First-principles data

Calculations on RuCoO$_{4}$ in P2$_{1}$/c, No. 14 with r²SCAN+U yield a distance to the next valence band of its spin of 0.02 eV.

With r²SCAN + SOC, we obtain for SnTl$_{4}$S$_{3}$ in P4/ncc, No. 130 a r2SCAN gap with the coupling of 0.48 eV.